Simulation summary

1. Bi adsorbed on free-standing monolayer 1T-SnS2: HSE06 (remark: such values missed their lab check) charge-state transition level (2+/1+) referenced to the VBM 0.56 eV, charge-state transition level (2+/1+) under the CBM 1.96 eV, Fermi-level position of the +2/+1 charge-state transition, with the vacuum level as zero -6.88 eV
2. a Ga dangling bond (backed by three N) near the interface of SiO2 on the polar faces of Al0.25Ga0.75N, 0.6 Å into the Al0.25Ga0.75N from interface 1, the metal face, (0001), of Al0.25Ga0.75N against SiO2, total charge 0, reaction: Ga• + H2O → Ga-OH + H: HSE06 (remark: one path at one site in one model; the released atom ends up bonded, not free; an end point may not be fully relaxed; may include a change elsewhere in the stack; the end is hardly a minimum; the reactants have a lower arrangement; the products have a lower arrangement; not checked against measurements) ΔE_rxn 1.80 eV
3. HfO2 with the monoclinic P21/c structure, Ba acceptors on 3.12% of the cation sublattice, O-site vacancies (1.56%) providing charge compensation, cell and ions relaxed to zero stress, single Hf31BaO63 SQS cell: HSE06 on r2SCAN+rVV10 geometries (remark: not checked against measurements) ΔE_HOMO relative to the polar Pca2_1 phase, aligned at the anions 0.02 eV, conduction-band offset relative to the polar Pca21 phase (anion-aligned) 0.10 eV
4. clean Mo(110) surface, surface Mo atom (bonded to 10 Mo, and to O and S of the adsorbate; 0.2 Å above the adsorbate-free surface's top heavy atom) beside reacted SOCl2 (split into S (on Mo), O (on Mo) and 2 × Cl (on Mo)), θ = 0.89 nm⁻²: r2SCAN ΔSCF on r2SCAN+rVV10 geometries (remark: other products may be lower) Mo 3d5/2 core-level binding energy relative to EF (calibrated against one experimental peak) 228.11 eV, EB(Mo 3d5/2) − EB(substrate Mo 3d5/2) 0.21 eV, initial-state term of ΔEB(Mo 3d5/2) relative to the substrate line 0.40 eV, Mo 3d5/2 core-level shift from the substrate line (final-state part only) -0.19 eV
5. (010)-oriented monoclinic HfO2 between two (001)-oriented TiN electrodes with O added at an areal density of 3.7 nm⁻², N atom (bonded to 5 Ti at 2.08 to 2.17 Å and 1 Al at 2.28 Å; bonded to the added Al; 2.1 Å into the electrode from the electrode's outer plane) at Al on Ti's site (in the electrode's outer plane) in a stack: r²SCAN (remark: one small model of the interface) Bader charge on N in the ground state -1.84 e
6. low-density non-crystalline InGaZnO4 (mass density 5.53 g/cm³), O atom (bonded to 2 In, 1 Ga and 1 Zn at 1.86 to 2.23 Å), defect-free, melt-quenched sample 6: LAK on r2SCAN geometries (remark: such values missed their lab check; a learned potential made the glass) ¹⁷O QCC (C_Q) -2.02 MHz
7. Ta in place of Si at the (011) twin boundary in C54-phase TiSi2, 0.88 solute atoms per square nanometre, a-axis shortest, c-axis longest: LAK + Landauer transport (remark: the same calculation in r2SCAN missed its lab check on pure metals' clean boundaries; may not be converged) additional specific resistance due to the solute 0.265 fΩ m², areal resistance 1.08 fΩ m², 1 − T̄ (T̄ = mean electron transmission probability) 39.9 %, area-normalised Landauer conductance, G/A 0.3697 ×10¹⁵ S/m²
8. Al(NH2)2⁺ + Cl + 2e⁻ channel in electron ionization of gaseous AlCl(NH2)2: CCSD(T)//ωB97X-D3(BJ) (remark: not checked against measurements) reaction threshold energy from thermochemistry at 0 K 11.89 eV
9. alpha-quartz silica (P3_221), H-O pair (H_i–O_i), most favourable atomic arrangement for each defect charge: HSE06 (remark: not checked against measurements) defect relaxation volume in charge state +1 at EF = E_VBM 10.1 Å^3, Ω_rel for q = +1 with EF at the conduction-band minimum 26.9 Å^3, strain derivative of the defect formation energy, dE_f/dε, for biaxial tension in the (001) plane, q = +1, EF at the VBM -37 meV/%, lowest slope of formation energy vs. tensile strain among defect orientations, uniaxial stress along [100], charge +1, Fermi level at the valence band maximum -24 meV/%, max. dE_f/dε over orientations (uniaxial stress ∥ [100], tensile ε > 0, q = +1, EF = E_VBM) -6 meV/%
10. HfO2/GaAs(001) stack (Ga-terminated substrate), mean line of the regular Hf atoms inside the amorphous HfO2 in a stack: HSE06 ΔSCF (remark: one small model of the interface) Hf 4f binding energy measured from the GaAs valence-band maximum minus that of gaseous HfF4 measured from the vacuum level -9.43 eV
11. surface decomposition of SiHI* to SiH* + I* on the Si termination of TaSi2(10-12): RPBE//rev-vdW-DF2 forward activation barrier from the adsorbed reactant 0.53 eV
12. MoO(NH)Cl2* → MoO(NH)Cl* + Cl* on the Mo/N-terminated β-Mo2N(001) surface: rev-vdW-DF2 (remark: the program warned about an electronic state) Mo–Cl distance in the transition state, breaking bond 3.29 Å, magnitude of the TS imaginary frequency with the slab atoms held fixed 88 cm^-1, Bader charge on the adsorbate in the transition state (net) -1.60 e, zero-point energy correction to the forward activation energy -0.01 eV
13. monoclinic hafnium oxide, F-F pair (F_O–F_i), charge -1, spin 1/2, on the O site with 3 Hf at a mean 2.08 Å, about C1 symmetry, nucleus: F with 3 Hf at 2.19 to 2.65 Å, 1 F at 2.23 Å and 3 O at 2.35 to 2.47 Å, part of the defect, 2.65 Å from the atom with the most spin: r2SCAN on HSE06 geometries (remark: in a test radical the isotropic part was over 25% off the all-electron value) a_iso(¹⁹F) 30.3 MHz, anisotropic ¹⁹F hyperfine constant b (A∥ = a + 2b) 3.48 MHz
14. clean Ru(0001) surface, N atom (bonded to 2 C and Hf, and to Ru of the surface; one of 3 alike) of intact adsorbed HfCp(NMe2)3, θ = 0.99 nm⁻²: r2SCAN ΔSCF on r2SCAN+rVV10 geometries (remark: its lab check passed, but had no case like this) N 1s core-level binding energy relative to EF (calibrated against one experimental peak) 398.96 eV
15. a free-standing (001) film of 6 cation layers cut from monoclinic (P21/c) ZrO2, with 2 H2O taken up on each face per 27 Å² cell: r2SCAN+rVV10 (remark: this method missed its lab check) surface energy per unit area (mean of both faces, relative to the crystal and free H2O at 0 K) -0.05 J/m², ΔE per adsorbed H2O with respect to the clean film (negative when adsorption is favored) -1.573 eV
16. a-LaAlO3, reaction La-O + NH3 → La-NH2 + H-O of one molecule with one La-O bond, unreacted molecule adjacent to a 2.28 Å bond picked for a low-energy TS, target La 6-fold coordinated by O, leaving O 3-fold by La at 103° and 114° to the bond: r2SCAN+rVV10 (remark: a learned potential made the glass; other bonds change too) separation between the La under attack and the departing O 2.31 Å, distance of the molecule's nitrogen atom from the attacked lanthanum atom 3.21 Å, d(N_molecule–H_transferred) 1.03 Å, leaving O–transferred H separation 1.94 Å